Computed values

| crystal | symmetry | system | theory | remark | result |
|---|---|---|---|---|---|
| amorphous In-Ga-Zn-O (In:Ga:Zn = 2:1:2) | - | O atom (bonded to 2 In, 1 Ga and 1 Zn; 3.49 Å from the defect) at an O vacancy holding two H (charge +2; as one H on metal and a hydroxyl; the missing O was bonded to 3 In and 1 Ga; nearest metals Ga at 1.8 Å, In at 2.3 Å, In at 2.5 Å, In at 2.5 Å and Ga at 3.6 Å) | HSE06 on r2SCAN geometries | such values missed their lab check; a learned potential made the glass | ¹⁷O QCC (C_Q) 4.27 MHz |
| amorphous Ta2O5 with 4.7 OH per nm² | - | reaction O-H* + MoO2Cl2 → O-MoOCl2(OH)* at a full inhibitor layer of aniline (bound by aniline + OH* → C6H6N* + H2O; 3.9 per nm²), less one molecule per cell,, 1.27 nm² cell | r2SCAN+rVV10 | not checked against measurements; one patch of a glass that a learned potential made; the slab has a lower form | reaction energy from the separated reactants to the adsorbed products -0.85 eV |
| OH-terminated amorphous Al2O3 (7.2 OH nm⁻²) | - | reaction O-H* + SiMe2Cl2 → O-SiMe2Cl* + HCl (SiMe2Cl2 = dichlorodimethylsilane), 1.11 nm² supercell, gas pressure 10 Pa | transition-state theory on r2SCAN+rVV10 | this method missed its lab check on sticking probabilities; one patch of a glass that a learned potential made; the adsorbed product is no minimum; the slab has a lower form | lg(r_net / s⁻¹) per site, competing pathways excluded, T = 150 °C 4.4; lg(r_net / s⁻¹) per site, competing pathways excluded, T = 250 °C 4.3; lg(r_net / s⁻¹) per site, competing pathways excluded, T = 350 °C 4.3; lg(r_net / s⁻¹) per site, competing pathways excluded, T = 450 °C 4.2 |
| Si(001)-(2×1) with H on the surrounding sites and one subsurface As atom right under the reaction site | - | reaction SiHCl3(g) → SiHCl2* + Cl* (dissociative adsorption) at the two atoms of one dimer (bare Si and bare Si), A = 2.36 nm² per surface cell | transition-state theory on r2SCAN+rVV10 | this method missed its lab check on barriers | log10(k/s⁻¹) from the adsorbed state at 800 °C 10.2; log10(k/s⁻¹) from the adsorbed state at 1000 °C 10.4 |
| layered hexagonal GaN doped with 33.3 cat% Yb, held flat | - | fully relaxed Ga32Yb16N48 supercell, one special quasi-random structure | DFT-LDA | not checked against measurements | ΔE relative to wurtzite 223.4 meV per formula unit |
| a-Si3N4 with 4.3 NH2/nm² and 4.3 NH/nm² | - | reaction N-H* + MoO2Cl2 → N-MoO2Cl* + HCl at a full inhibitor layer of butanoic acid (bound by nPrCOOH + NH2* → C4H7O2* + NH3; 4.3 per nm²), A = 1.16 nm² per cell | rev-vdW-DF2//r2SCAN+rVV10 | not checked against measurements; its edge-sharing tetrahedra may be unusually reactive; one patch of a glass that a learned potential made; the slab has a lower form | ΔE‡ relative to the separated reactants 0.71 eV; transition-state energy relative to the adsorbed state 1.46 eV; reaction energy from the separated reactants to the adsorbed products 0.02 eV; overall energy change of reaction from isolated reactants to isolated products 0.45 eV |
| diamond cubic Si | Fd-3m | Sn on Si's site next to interstitial C, charge -1, spin 1/2, about Cs symmetry, nucleus: Si with 1 C at 1.79 Å and 3 Si at 2.32 to 2.41 Å, 3.1 Å from the atom with the most spin | HSE | probably depends on the cell's size; the isotropic part lacks core polarization | Si-29 contact hyperfine constant -53.8 MHz; anisotropic ²⁹Si hyperfine constant b (A∥ = a + 2b) -0.72 MHz |
| wurtzite Al0.75Y0.25N(0001) film sandwiched between Ta-terminated TaN(111) electrodes under short-circuit conditions | - | abrupt single-domain model, film of 8 cation layers, zigzag-chain ordering of the minority cation, NaCl-type TaN coherently strained to the film, at the interface where P points from the film into the electrode | r2SCAN+rVV10 | not checked against measurements; the electrode is strained by up to 7.8%; an electrode reconstructed | interplanar distance from the film's interfacial cation layer to the nearest electrode plane 2.61 Å; rumpling of the electrode's first atomic plane 0.27 Å; Q_Bader/A of the electrode's nearer half 0.08 e/nm²; average net Bader charge of the outermost N in the film -2.27 e; maximum N–cation rumpling at the film's termination (positive for N outward) -0.04 Å |
| dissociation of gas-phase Re(O)H⁺ into ReH⁺ and O | - | - | ωB97M-V//ωB97X-D3(BJ) | not checked against measurements; includes a large, rough spin-orbit shift; a ground state's spin is unsure | energy of dissociation at 0 K 5.21 eV |
| rutile TiO2 supercell (8 formula units) with 1 Si substituting for Ti | - | (001) film, 0% biaxial strain, space group C2/m, ideal rutile axes with a ≤ b | PBEsol on r2SCAN+rVV10 geometries | this method missed its lab check | aa component of the electronic dielectric tensor 6.72; high-frequency dielectric constant along b 6.72; optical-frequency dielectric constant for E ∥ c 8.04 |
| gas-phase reaction [ZnH(OtBu)]2 → 2 ZnH(OtBu) | - | - | CCSD(T)//PBE0-D3(BJ) | not checked against measurements | dissociation enthalpy ΔH at 298 K 187.0 kJ mol⁻¹ |
| Ga–N bond cleavage in Ga(OH)2(H2O)-NHGa(OH)2(H2O) (GaN cluster model) by HO2⁻ in aqueous solution with the anion's O–O bond left intact | - | plus 3 explicit H2O, etchant conc. 1 M, route beginning with attachment of the incoming group to the metal | ωB97M-V/C-PCM//B3LYP-D4 | this method missed its lab check; the metal has fewer neighbors than in many solids, so may react far more easily than its film; the metal may hold too few waters; ωB97M-V's barriers on metals are below measured ones; forms with a further bridge, which can be much lower, were left out | overall free-energy barrier ΔG‡ (25 °C, largest climb from the reactants or any earlier minimum) 64.7 kJ mol⁻¹; log10 of the Eyring rate constant per bond (s⁻¹) at 25 °C and 1 M etchant 1.5 |
| aqueous reaction of HF with Ge(OH)3-NHGe(OH)3 (a model cluster for the oxidised surface of germanium nitride) that breaks the Ge–N bond | - | plus 3 explicit H2O, etchant conc. 1 M, proceeding associatively on a path other than the lowest found | r2SCAN-D4/SMD//B3LYP-D4 | this method missed its lab check | overall free-energy barrier ΔG‡ (25 °C, largest climb from the reactants or any earlier minimum) 23.4 kJ mol⁻¹ |
| non-crystalline Si4O5N2 | - | one H2 molecule, at the minimum-energy site of one simulation cell, centre 2.89 Å from the closest atom of the guest-free glass, closest contact H···O = 2.73 Å | rev-vdW-DF2 on r2SCAN+rVV10 geometries | not checked against measurements; a learned potential made the glass | E_sol (vs. free gas, < 0 if bound) -0.14 eV |
| α-cristobalite SiO2(101) with 4.9 single silanols per nm² | - | reaction O-SiMe2(NMe2)* + H → O-SiMe2(NMeCH2)* + H2 (hydrogen abstraction by a radical; following O-H* + SiMe2(NMe2)2 → O-SiMe2(NMe2)* + HNMe2; the grafted Si is bonded to one O of the surface), 1.63 nm² cell | r2SCAN+rVV10 | not checked against measurements | forward reaction barrier from the adsorbed state 0.06 eV; ΔE_TS with reactants at infinite separation as reference 0.01 eV; reverse barrier from the adsorbed products 0.50 eV; maximum uphill energy along the full pathway through desorption, from any state to any later one 0.06 eV |
| bare (100) face of TiN | - | reaction [C4H9O3P]H* + MoCl5 → [C4H9O3P]MoCl4* + HCl at a full inhibitor layer of butylphosphonic acid (bound by BuPO3H2 → PC4H10O3* + ½ H2; 5.6 per nm²), A = 1.78 nm² per cell | r2SCAN+rVV10 | not checked against measurements; from a constrained structure, not a true saddle | ΔE‡ relative to the separated reactants 4.81 eV |
| wurtzite AlN co-doped with B (8.33% of cation sites) and Y (8.33% of cation sites) | - | fully relaxed Al40B4Y4N48 supercell, one special quasi-random structure | r²SCAN | the same calculation in r2SCAN+rVV10 missed its lab check | thickness-mode electromechanical coupling coefficient kt² 8.2 % |
| single Cs atom on freestanding monolayer h-BN with a tetravacancy (one N and its three nearest neighbours missing) | - | adatom binding site, substrate supercell of 68 atoms | HSE06+rVV10 on r2SCAN+rVV10 geometries | - | HOMO energy referenced to vacuum at the atom-bearing face -5.49 eV; E_LUMO vs. vacuum level on the side with the atom -4.30 eV |
| the aqueous cleavage of the In-O bond of In(OH)2(H2O)-OZn(OH)(H2O)2 (a cluster model of an oxide of In, Ga, Zn or Sn, such as IGZO or ITO) by HCl | - | 3 further explicit waters, etchant at 1 mol/L, its parts already together, a path on which the metal first binds the new group | ωB97M-V/C-PCM//B3LYP-D4 | this method missed its lab check; includes the metal's uptake of water; the metal may hold too few waters; forms with a further bridge, which can be much lower, were left out | Gibbs free energy of the product complex relative to the separated reactants at 25 °C -65.2 kJ mol⁻¹ |
| 2H-WSe2 | - | C interstitial | r2SCAN+rVV10 | - | shortest C–Se bond length, q = +1 1.81 Å; shortest C–Se bond length, q = 0 1.83 Å; shortest C–Se bond length, q = -1 1.84 Å; shortest C–Se bond length, q = -2 1.87 Å |
| Lu-doped m-HfO2 (P21/c), 18.8 cat% Lu, with 4.69% compensating O vacancies | - | fully relaxed Hf26Lu6O61 supercell, one special quasi-random structure | r2SCAN+rVV10 | - | direction-averaged clamped-strain static permittivity 16.3; smallest principal component of the clamped static dielectric tensor 14.5; middle principal static relative permittivity at fixed strain 16.7; maximum principal value of the clamped static dielectric tensor (constant strain) 17.7 |
| N on O's site in a stack of amorphous Al2O3 between TiN(001) electrodes | - | 2.1 Å from the outermost atomic plane of the electrode at interface 1, coordinated by 3 Al and 1 Ti, 8.6×10¹³ cm⁻² | HSE | one site in one model | defect-to-electrode electron transfer (Bader charge analysis) -0.55; Bader charge of the N atom -2.26 e |
| Y,F-codoped polar orthorhombic HfO2 (Pca2₁) with Y on 12.5% of cation sites and F on 6.25% of anion sites | - | 0 GPa, one Hf28Y4O60F4 quasirandom supercell, lowest of the unconstrained ferroelectric switching paths found, 32 formula units | r2SCAN+rVV10 | not checked against measurements | ferroelectric switching energy barrier 58.4 meV per formula unit |
| C incorporated interstitially just under the mixed Co–Si termination of CoSi(100) | - | energetically most favourable site 2.15–4.3 Å into the slab, at 1.3 C atoms per square nanometre | rev-vdW-DF2 | - | Δz of C from the topmost clean-surface atoms (positive outward) -3.53 Å; C–Si nearest-neighbour distance 1.78 Å; C–Co nearest-neighbour distance 1.83 Å; atoms-in-molecules (AIM) charge of carbon -1.71 e |
| tetragonal TiAl | P4/mmm | F at a vacancy trap on the Al sublattice, fluorine absorbed from gaseous F2 at a site bordered by 4 Ti, counting the cost of creating the vacancy by moving one Al to its elemental phase | RPBE on rescaled r2SCAN geometries | not checked against measurements; run without spin, though r2SCAN would give the crystal moments | E_sol (no ZPE) -0.67 eV; ZPE-corrected solution energy (ZPE from r2SCAN) -0.64 eV |
| S vacancy in freestanding monolayer GaS | - | - | r2SCAN+rVV10+SOC | such values missed their lab check | (2+/+) defect level above the top of the valence band -0.47 eV; (2+/+) defect level below the bottom of the conduction band 3.27 eV; absolute (+2/+1) transition level (vacuum level = 0) -6.96 eV; (+/0) defect level above the top of the valence band 0.12 eV; donor ionization energy (+/0) 2.68 eV; absolute (+1/0) transition level (vacuum level = 0) -6.37 eV |
| As-doped Si3Ge (P-4m2, 3.12% of Ge sites substituted, 3.8×10²⁰ cm⁻³) | - | ordered alloy, periodically repeated neutral dopants, lattice constants fixed at the undoped r2SCAN values, no SOC | LAK on r2SCAN geometries | not checked against measurements; the sampled k-points may miss some valleys | E_F − E_C (undoped host with the same number of electrons in jellium) 0.266 eV |
| tellurium-doped germanium (Fd-3m) with a substitutional dopant concentration of 6.8×10²⁰ cm⁻³ (1.56 at.%) | - | periodically repeated neutral dopants, lattice constants fixed at the undoped r2SCAN values, no SOC, L-point conduction band edge | r²SCAN | the same calculation in HSE06 missed its lab check; the band edge that is followed isn't the host's outermost in this method | theoretical doping-induced change in the separation of the host-like conduction and valence band edges -0.009 eV |
| Cu at the Σ11 (113) symmetric tilt boundary about [1-10] in fcc Ir | - | occupying Ir lattice sites, 8.16 solutes per nm² | r²SCAN | - | min. Cu-Ir interatomic distance, d_min 2.51 Å; minimum Cu-Cu distance 2.72 Å; copper solute charge by Bader partitioning 0.33 e; normal expansion relative to the clean grain boundary -0.14 Å |
| the gas-phase dissociative ionization e⁻ + TeMe(NHMe) → TeMe⁺ + NHMe + 2 e⁻ | - | - | r2SCAN-D4//ωB97X-D3(BJ) | not checked against measurements | thermochemical onset at 0 K 10.04 eV |
| Si2H6(ad) + Cl(ad) → SiH3SiH2(ad) + HCl(ad) on RhSi(011) (MnP prototype, Si termination, b < a < c) | - | - | harmonic transition-state theory on rev-vdW-DF2 | this method missed its lab check on barriers; an adsorbate has partly split; further bonds break past the saddle | log10 k_b (s⁻¹ per site, unit coverages) at 300 °C 5.6 |
| amorphous In-Ga-Zn-O (In:Ga:Zn = 1:2:1) | - | Ga atom (bonded to 4 O; 2.66 Å from the defect) at an O vacancy holding one H (charge -1; as H on metal; the missing O was bonded to 1 In and 2 Ga; nearest metals Ga at 1.9 Å, In at 2.5 Å, Ga at 2.7 Å, In at 3.0 Å and In at 3.6 Å) | HSE06 on r2SCAN geometries | such values missed their lab check; a learned potential made the glass; metals trap two of the electrons, and in HSE06 such forms are almost never as stable as charge +1; includes a lasting rearrangement of the glass | C_Q (e²qQ/h) of ⁷¹Ga -31.3 MHz |